clean (0001) surface of ruthenium, reaction RuO4 → RuO3* + O* at a full inhibitor layer of butyltrihydroxysilane (bound by Si(nBu)(OH)3 → SiC4H11O3* + ½ H2; 5.1 per nm²), 1.57 nm² cell | r2SCAN+rVV10 (remark: not checked against measurements; from a constrained structure, not a true saddle) | ΔE_TS (vs. separated reactants): -3.22 eV | TS energy on the inhibited surface relative to that on the uninhibited surface, each at its best site: 2.05 eV
w-CoO(0001) with a bridging OH density of 5.7 × 10¹⁴ cm⁻² (Co native oxide model), reaction Ru(tmm)(CO)3 → C7H5O3Ru* + H* (by C-H scission, and then H2O leaves to the gas; Ru(tmm)(CO)3 = tricarbonyl(trimethylenemethane)ruthenium) at a full inhibitor layer of butylphosphonic acid (bound by BuPO3H2 → PC4H10O3* + H*; 2.8 per nm²), 1.40 nm² cell | rev-vdW-DF2//r2SCAN+rVV10 (remark: not checked against measurements; from a constrained structure, not a true saddle; the highest top is that of the by-product's leaving; this method nearly closes the oxide's gap) | ΔE_TS (vs. separated reactants): 2.43 eV | activation barrier relative to the adsorbed state: 2.95 eV | energy of an earlier top, at which the bonds change (relative to the separated reactants): 1.87 eV
a-HfO2 slab with 6.7 surface OH per nm², reaction O-H* + Hf(OiPr)4 → O-Hf(OiPr)3* + iPrOH (Hf(OiPr)4 = tetraisopropoxohafnium) at a full inhibitor layer of bis(dimethylamino)dimethylsilane (bound by SiMe2(NMe2)2 + H* → SiC4H12N* + C2H7N; 1.7 per nm²), less one molecule per cell,, 1.19 nm² cell | r2SCAN+rVV10 (remark: not checked against measurements; one patch of a glass that a learned potential made) | ΔE_TS (vs. separated reactants): -1.51 eV | TS energy on the inhibited surface relative to that on the uninhibited surface, each at its best site: 1.17 eV | energy change of reaction from isolated reactants to adsorbed products: -2.16 eV | E(separated products) − E(separated reactants): -1.37 eV
clean (110) surface of tungsten, reaction HfCp2Cl2 → C10H9Cl2Hf* + H* (by C-H scission; HfCp2Cl2 = dichlorobis(cyclopentadienyl)hafnium) at a full inhibitor layer of butanethiol (bound by BuSH → C4H9S* + ½ H2; 6.1 per nm²), less one molecule per cell,, 1.48 nm² cell | rev-vdW-DF2//r2SCAN+rVV10 (remark: not checked against measurements; the inhibitors move aside, over an unknown barrier; the reference layer relaxed to a lower form) | ΔE_TS (vs. separated reactants): 2.28 eV | activation barrier relative to the adsorbed state: 2.83 eV | TS energy on the inhibited surface relative to that on the uninhibited surface, each at its best site: 4.15 eV | energy change of reaction from isolated reactants to adsorbed products: 1.50 eV